Within r²SCAN+rVV10, triclinic GdSnMoI7O24 (P1, No. 1) is found to have a shear modulus μ of 16 GPa and an E of 41 GPa. hexagonal ThCo2Be3Al6 intermetallic (P6/mmm, No. 191) was studied in r2SCAN, where its shear modulus μ equals 65 GPa and its E equals 164 GPa. Within r2SCAN, tetragonal In4Se3S3 (I4_1md, No. 109) is found to have a shear modulus μ of 17 GPa and an E of 45 GPa. Within r2SCAN, orthorhombic LiGaSiO4 (Imma, No. 74) is found to have a shear modulus μ of 102 GPa and an E of 254 GPa.